crystal  space group  expt.  functional  result
Al3Fe2Sr  Cmcm  -  r²SCAN  nearest neighbours (Fe–Al) 2.52 Å; nearest neighbours (Sr–Al) 3.22 Å
K3BAs2  C2/c  density = 2.464 g/cm³ (monoclinic, calculated from X-ray cell)  r2SCAN+rVV10  energy above hull 0.0 meV/atom; cohesive energy 3.03 eV/atom; density 2.54 g/cm³
MoTiB  Cmcm  -  r²SCAN  bulk modulus 233 GPa
Li2La2Ti3O10  I4/mmm  -  r2SCAN+SOC  valence spin splitting 0.00 meV; valence spin splitting coefficient α 0.00 eV Å; conduction spin splitting 0.00 meV; conduction spin splitting coefficient α 0.00 eV Å
SrO2  Pnma  -  r2SCAN shifted to the HSE06 gap  refractive index at 589 nm (along a) 1.64; refractive index at 589 nm (along b) 1.66; refractive index at 589 nm (along c) 1.82
Fe2Cu2Ba3O5Se2  I4/mmm  -  r2SCAN shifted to the HSE06 gap  refractive index at long wavelengths 2.47; electronic permittivity 6.10; refractive index at 589 nm 2.65; birefringence at long wavelengths 0.031; birefringence at 589 nm 0.083; onset of direct absorption at 1 per μm 1.69 eV
Ag2CuPd8  C2/m  -  r²SCAN  nearest neighbours (Pd–Cu) 2.70 Å; nearest neighbours (Pd–Pd) 2.70 Å; nearest neighbours (Ag–Ag) 2.78 Å
La2S3O12  C2/c  -  r2SCAN shifted to the HSE06 gap  refractive index at 589 nm (perpendicular to the ab plane) 1.61; refractive index at 589 nm (along b) 1.62; refractive index at 589 nm (along a) 1.63
Al3Pd4La2Ca  P-4m2  -  r²SCAN  volume 21.3 Å³/atom
VUNaO5  C2/c  -  r2SCAN+U  electron mass (at 12° from [101]) 3.5 m_e; electron mass (along b) 5.8 m_e; electron mass (at 5° from [10−1]) 11 m_e
Na3Ga(HPO4)(PO4)(OH)  C2/m  -  r²SCAN  distance to the next valence band 0.10 eV
La3CaSi8  P-4m2  -  r²SCAN  electrons per atom (filled shells, La 5d) 2.3; band centre from the Fermi level (filled shells, La 5d) -2.84 eV; electrons per atom (filled shells, La 4f) 0.2; band centre from the Fermi level (filled shells, La 4f) -1.64 eV; electrons per atom (filled shells, Si 3p) 2.9; band centre from the Fermi level (filled shells, Si 3p) -3.82 eV
GaBiAsO6  P-31c  -  HSE06  theoretical band gap 0.00 eV
WNbTa4  P4/mmm  -  r²SCAN  formation energy -0.03 eV/atom
Hf4AlGe  I422  -  r²SCAN  resistivity times mean free path along worst axis 24.5 ×10⁻¹⁶ Ω m²
Au2Pd2Fe  I4/mmm  -  r²SCAN  volume 15.6 Å³/atom